Simulation summary

GGA-PBEsol predicts that Zn₆HfO₈ in Fm3̄m has an average electron effective mass of 0.21 mₑ. BEEF-vdW predicts that Ba₄BiAsO₈ in Cmmm has an average electron effective mass of 0.51 mₑ. rVV10 gives B₄Se₄ClF₃ in Amm2 an average electron effective mass of 0.70 mₑ. HISS+SOC gives MgHg₂ZnTe₄ in P4̄m2 an average electron effective mass of 0.09 mₑ. r²SCAN gives Na2CdO2 in I4/mmm an average electron effective mass of 0.52 mₑ. v2-sregTM predicts that SnSi₅ in I4̄m2 has an average electron effective mass of 0.29 mₑ. r²SCAN predicts that CuGa₂S₃Br in Cm has an average electron effective mass of 0.25 mₑ. r²SCAN predicts that Ba₂LuPO₆ in Fm3̄m has an average electron effective mass of 0.42 mₑ.